Calculated properties

Sn5GeSi3C3 (space group Cm), biaxially strained by +2% in the (010) plane, cell otherwise fixed / DFT (r2SCAN) / wavenumber of the lowest-lying optical phonon at the Brillouin zone centre (negative if imaginary) 76.09 cm^-1
4H-zinc sulphide (space group P6_3mc), +1.6% strain applied along the [0001] axis / Stillinger-Weber (force field) / E_strain 0.989 meV atom⁻¹ / axial stress under uniaxial loading (tensile positive) 1.003 GPa
thallium hexachloroplatinate (Tl2PtCl6) (space group Fm-3m) / AK13 / one-third of the trace of the high-frequency dielectric tensor 3.427 / long-wavelength refractive index n∞ averaged over polarisation directions 1.851 / signed birefringence (nε − nω) 0.000
HfWTiN3 (space group P-3m1), at the lattice parameters of HfZrTiN3 / r2SCAN+D3(BJ) / electronic DOS in a window of about ±0.4 eV centered on the Fermi energy 0.484 states/eV per atom
ordered Mg0.4Zn0.6S0.8Se0.2 (space group Imm2) / PET-OMat-S (machine-learned potential) / average volume per atom 22 Å³ per atom
Ta2WTi3 (space group Amm2) / hybrid DFT (HSE06) / electronic DOS in a window of about ±0.2 eV centered on the Fermi energy 0.901 states/eV per atom
AlBNP (space group P3m1), under an applied pressure of 10 GPa / DFT (r2SCAN) / ΔV/V0 -4.980 %
FeRuB2 (space group Imm2) / DFT-LDA / electronic DOS in a window of about ±0.2 eV centered on the Fermi energy 0.432 states/eV per atom / mean Fermi velocity ⟨vF⟩ 4.079 10⁵ m/s
rubidium hydrosulfide (RbHS) (space group P2_1/m), (010) plane strained biaxially by -0.75% / r2SCAN+D3(BJ)-ATM / average volume per atom 26 Å³ per atom
InGa2Al3P6 (space group Pmm2) / GFN1-xTB (tight binding) / Hill shear modulus 34.98 GPa / Young's modulus E in the Hill approximation 90.10 GPa / Poisson's ratio (Hill) 0.288 / Vickers hardness (empirical model) 5.281 GPa / longitudinal sound velocity vl (polycrystalline) 6.047 km/s / transverse acoustic velocity vT in polycrystalline form 3.300 km/s
InGa3As4 (space group Pm) / MGGAC / calculated minimum vertical band gap 1.346 eV [experiment: In0.25Ga0.75As (alloy, F-43m): band gap 1.18 eV (film, strained on GaAs, optical measurement)]
ZrAlGe (space group P-62m) / PET-OMat-S (machine-learned potential) / wavenumber of the lowest-lying optical phonon at the Brillouin zone centre (negative if imaginary) 92.87 cm^-1
BaGaAlSe4 (space group P4/nbm), (001) plane strained biaxially by +1.5% / rev-vdW-DF2 / average volume per atom 30 Å³ per atom
Au4Ga3 (space group I4/mmm), on the lattice of Au4Al3 / DFT (PBEsol) (remark: without LO-TO splitting) / ω_max(Γ) 215 cm^-1
ZrAgGa2 (space group P4/mmm), biaxially strained by +3% in the (001) plane, cell otherwise fixed / hybrid DFT (HSE06) / electronic DOS in a window of about ±0.2 eV centered on the Fermi energy 0.299 states/eV per atom / mean Fermi velocity ⟨vF⟩ 7.650 10⁵ m/s / E_strain 22.10 meV atom⁻¹ / mean in-plane stress (negative in compression) 6.333 GPa
Ca4Ag3AuP4 (space group Imm2) / DFT (PBEsol) / wavenumber of the lowest-lying optical phonon at the Brillouin zone centre (negative if imaginary) 40.15 cm^-1
RbCdBiI6 (space group P312), under an applied pressure of 4.5 GPa / DFT (r2SCAN) / calculated minimum vertical band gap 2.899 eV
Ag3Tl2BiO6 (space group C2/m) / DFT (r2SCAN) / average electron effective mass 1.15 mₑ
ordered Sc0.875Ga0.125N (space group Cmmm) / DFT (r2SCAN) / ρ 4.616 g/cm3 / average nearest-neighbour interatomic distance 2.228 angstrom / unit-cell parameter a 6.319 angstrom / lattice parameter b 8.941 angstrom / lattice parameter c 6.322 angstrom / avg. NN distance at the Ga site (6 neighbors) 2.223 angstrom
KBTiO4 (space group I-4) / DFT (r2SCAN) / ρ 2.603 g/cm3 / average nearest-neighbour interatomic distance 1.710 angstrom / unit-cell parameter a 5.255 angstrom / lattice parameter c 7.473 angstrom / avg. NN distance at the K site (4 neighbors) 2.816 angstrom
Ca2LaAlO (space group P4/mmm) / TM / average volume per atom 23 Å³ per atom
Sr3TaVO8 (space group R3m), on the lattice of Sr3VAsO8 / hybrid DFT (HSE06) / calculated E_gap 5.6 eV
ordered AlSb0.6As0.4 (space group Cm) / revTPSS (remark: doubtful: it includes the strain energy of another functional's geometry) / heat of formation -0.2 eV per atom
Mn3RuSn8 (space group P422) / MACE-MPA-0 (machine-learned potential) / transverse acoustic velocity vT in polycrystalline form 2.203 km/s / Debye temperature from elastic wave velocities 266.7 K